With r²SCAN, we obtain for Mg2 Sc5 (space group I4/mmm, #139) an electric field gradient (EFG) Vzz at magnesium nuclei of -0.13 ×10²¹ V/m², an EFG asymmetry parameter η at the Mg site of 0.00, a Mg quadrupolar coupling magnitude of 0.635 MHz and a maximum magnesium nuclear quadrupole resonance (NQR) frequency of 0.190 MHz.
Calculations on Co8 Mg3 Mn1 (space group R3m, #160) with r²SCAN yield a bulk modulus K of 135 GPa.
With r²SCAN, we obtain for Na3Pa2NbN6 (space group C2/m) an average electron effective mass of 1.10 m₀.
With r²SCAN, we obtain for Ca1 Rh6 Sb3 Si1 (space group P-6m2, #187) a calculated band gap including spin-orbit coupling of 0.00 eV.